With r²SCAN+rVV10, we obtain for amorphous silicon-hydrogen (82 at.% Si and 18 at.% H, density 2.341 g/cm³) (remark: a learned potential made the glass; this method failed its lab check; its conductivities tend to be low) an AF thermal conductivity at 100 K of 0.396 W m⁻¹ K⁻¹, an AF thermal conductivity at 150 K of 0.510 W m⁻¹ K⁻¹, an AF thermal conductivity at 200 K of 0.578 W m⁻¹ K⁻¹, an AF thermal conductivity at 250 K of 0.620 W m⁻¹ K⁻¹, an AF thermal conductivity at 400 K of 0.678 W m⁻¹ K⁻¹ and an AF thermal conductivity at 500 K of 0.693 W m⁻¹ K⁻¹.